Compound; Symmetry; System; Method; Remark; Result
monoclinic TaNiGeSi; No. 6; -; PBEsol; -; density of electronic states g(E) within roughly 0.2 eV on either side of the Fermi level 0.422 states/eV per atom
monoclinic Au₃Ag₅; No. 6; -; PBE; -; density of electronic states g(E) within roughly 0.2 eV on either side of the Fermi level 0.265 states/eV per atom
tetragonal GeZnO₂; No. 129; -; rev-vdW-DF2; -; density of electronic states g(E) within roughly 0.2 eV on either side of the Fermi level 0.144 states/eV per atom
tetragonal MoTiCN; No. 123; -; LAK; -; "density of electronic states g(E) within roughly 0.2 eV on either side of the Fermi level 0.478 states/eV per atom; mean carrier speed at the Fermi energy 6.403 10⁵ m/s"
TiMo; Pm-3m; -; r²SCAN+rVV10; -; "density of electronic states g(E) within roughly 0.2 eV on either side of the Fermi level 1.716 states/eV per atom; mean carrier speed at the Fermi energy 4.270 10⁵ m/s"
hexagonal TiMoTe₄; No. 187; +2% uniaxial strain along [1-100]; rev-vdW-DF2; -; "density of electronic states g(E) within roughly 0.2 eV on either side of the Fermi level 0.334 states/eV per atom; strain energy 2.477 meV per atom; tension-positive uniaxial stress 1.617 GPa"
tetragonal CuIn₄; No. 139; -; AM05; -; density of electronic states g(E) within roughly 0.2 eV on either side of the Fermi level 0.396 states/eV per atom
orthorhombic TaMo; No. 65; -; PBE+SOC; -; "density of electronic states g(E) within roughly 0.2 eV on either side of the Fermi level 0.716 states/eV per atom; mean carrier speed at the Fermi energy 6.450 10⁵ m/s"
hexagonal SbNbP₂I₂; No. 187; -; r²SCAN+rVV10; -; density of electronic states g(E) within roughly 0.2 eV on either side of the Fermi level 0.601 states/eV per atom
C15 ZrMo₂; -; -; PBEsol; -; density of electronic states g(E) within roughly 0.2 eV on either side of the Fermi level 0.545 states/eV per atom
orthorhombic Mn₂PtNi₅; No. 47; -; revPBE; -; "density of electronic states g(E) within roughly 0.2 eV on either side of the Fermi level 0.992 states/eV per atom; spin polarization ratio near the Fermi energy 10.68 %; largest local spin magnetic moment μ_spin 3.150 μB"
rhombohedral Hg₂AsF; No. 160; -; PBE+D3(BJ); -; "density of electronic states g(E) within roughly 0.2 eV on either side of the Fermi level 0.226 states/eV per atom; mean carrier speed at the Fermi energy 5.002 10⁵ m/s"
monoclinic NbW₂Mo; No. 10; -1% biaxial strain in the (001) plane; r2SCAN; -; "density of electronic states g(E) within roughly 0.2 eV on either side of the Fermi level 0.390 states/eV per atom; mean carrier speed at the Fermi energy 7.926 10⁵ m/s; strain energy 4.579 meV per atom; average in-plane stress (σxx + σyy)/2 (tensile > 0) -4.427 GPa"
SrZrGaSb; Amm2; +2% uniaxial strain along [100]; PBE; -; "density of electronic states g(E) within roughly 0.2 eV on either side of the Fermi level 0.608 states/eV per atom; mean carrier speed at the Fermi energy 3.585 10⁵ m/s"
orthorhombic CrMnSi₂; No. 31; -; r2SCAN; -; "density of electronic states g(E) within roughly 0.2 eV on either side of the Fermi level 0.520 states/eV per atom; spin polarization ratio near the Fermi energy -48.02 %; largest local spin magnetic moment μ_spin 1.940 μB"
rhombohedral WMo; No. 166; at 3 GPa; WC; doubtful: the k-mesh, or the interpolation on it, may be too coarse; "density of electronic states g(E) within roughly 0.2 eV on either side of the Fermi level 0.774 states/eV per atom; mean carrier speed at the Fermi energy 6.822 10⁵ m/s"
orthorhombic Cu₆AlGe; No. 25; -1% biaxial strain in the (100) plane; r2SCAN; -; "density of electronic states g(E) within roughly 0.2 eV on either side of the Fermi level 0.264 states/eV per atom; strain energy 2.141 meV per atom; average in-plane stress (σxx + σyy)/2 (tensile > 0) -2.923 GPa"
trigonal PdPtTe₂; No. 164; -; revPBE; -; density of electronic states g(E) within roughly 0.2 eV on either side of the Fermi level 0.546 states/eV per atom
hexagonal LiHf₅; No. 189; -; LDA; -; density of electronic states g(E) within roughly 0.2 eV on either side of the Fermi level 1.154 states/eV per atom
hexagonal LaGa₂; No. 191; on the lattice of YGa2; PBE; -; "density of electronic states g(E) within roughly 0.2 eV on either side of the Fermi level 0.604 states/eV per atom; mean carrier speed at the Fermi energy 4.297 10⁵ m/s; direction-averaged ωp 3.983 eV; ωp (basal plane) 4.324 eV; Drude plasma energy ħω_p along the c axis 3.195 eV; orientation-averaged ρλ product 16.17 10⁻¹⁶ Ω m²"
orthorhombic RuFeCS; No. 31; -; PBEsol; -; "density of electronic states g(E) within roughly 0.2 eV on either side of the Fermi level 0.685 states/eV per atom; spin polarization ratio near the Fermi energy -10.33 %; largest local spin magnetic moment μ_spin 0.643 μB"
orthorhombic GaAlNAs; No. 25; +2.25% biaxial strain in the (001) plane, other dimensions held; PBE; -; "density of electronic states g(E) within roughly 0.2 eV on either side of the Fermi level 0.148 states/eV per atom; strain energy 10.59 meV per atom; average in-plane stress (σxx + σyy)/2 (tensile > 0) 4.471 GPa"
hexagonal WNbS₂Te₂; No. 187; -; LDA; -; density of electronic states g(E) within roughly 0.2 eV on either side of the Fermi level 0.661 states/eV per atom
CsCl-type CoSi; Pm-3m; -; PBEsol; -; "density of electronic states g(E) within roughly 0.2 eV on either side of the Fermi level 0.871 states/eV per atom; mean carrier speed at the Fermi energy 2.547 10⁵ m/s; spin polarization ratio near the Fermi energy -55.27 %; largest local spin magnetic moment μ_spin 0.528 μB"
D022 tantalum trialuminide; No. 139; on the lattice of MoAl3; PBE; -; density of electronic states g(E) within roughly 0.2 eV on either side of the Fermi level 0.148 states/eV per atom
orthorhombic PtCo₃Si₄; No. 38; +1.12% shear strain between [100] and [001]; PBEsol; -; "density of electronic states g(E) within roughly 0.2 eV on either side of the Fermi level 0.588 states/eV per atom; spin polarization ratio near the Fermi energy -29.79 %; largest local spin magnetic moment μ_spin 0.446 μB; strain energy 0.557 meV per atom; shearing stress (τ) 1.362 GPa"
rhombohedral Co₃PdSi₄; No. 146; +0.5% uniaxial strain along [0001]; r2SCAN; -; "density of electronic states g(E) within roughly 0.2 eV on either side of the Fermi level 0.412 states/eV per atom; strain energy 0.255 meV per atom; tension-positive uniaxial stress 1.323 GPa"
Si2GeSn; P3m1; -; r2SCAN; -; density of electronic states g(E) within roughly 0.2 eV on either side of the Fermi level 0.195 states/eV per atom
cubic TaNbCo₄; No. 216; spins ferromagnetic; PBE; -; "density of electronic states g(E) within roughly 0.2 eV on either side of the Fermi level 1.510 states/eV per atom; spin polarization ratio near the Fermi energy -6.17 %; largest local spin magnetic moment μ_spin 0.153 μB"
cubic PdIn; No. 221; -3% uniaxial strain along [110]; PBEsol; -; "density of electronic states g(E) within roughly 0.2 eV on either side of the Fermi level 0.342 states/eV per atom; mean carrier speed at the Fermi energy 10.47 10⁵ m/s; strain energy 4.986 meV per atom; tension-positive uniaxial stress -2.314 GPa"
hexagonal ThZn₂; No. 191; +3.6% shear strain between [1-100] and [11-20]; LAK; -; "density of electronic states g(E) within roughly 0.2 eV on either side of the Fermi level 1.014 states/eV per atom; mean carrier speed at the Fermi energy 3.514 10⁵ m/s"
Sr2RuSnO6; I4/m; at 2.5 GPa; vdW-DF; -; "density of electronic states g(E) within roughly 0.2 eV on either side of the Fermi level 0.495 states/eV per atom; spin polarization ratio near the Fermi energy -99.86 %; largest local spin magnetic moment μ_spin 1.341 μB"